ScMgPt$_{2}$Ga$_{4}$ (Amm2, No. 38) / DFT-r2SCAN / colour CIELAB (L*) 79 / colour CIELAB (a*) 0.00 / colour CIELAB (b*) 1 / colour CIELAB (C*) 1
Fr$_{2}$PtO$_{2}$ (I4/mmm, No. 139) / r2SCAN+rVV10 shifted to the HSE06 gap / refractive index at long wavelengths 1.97 / electronic permittivity 3.87 / refractive index at 589 nm 2.04 / birefringence at long wavelengths 0.331 / birefringence at 589 nm 0.400 / Abbe number 15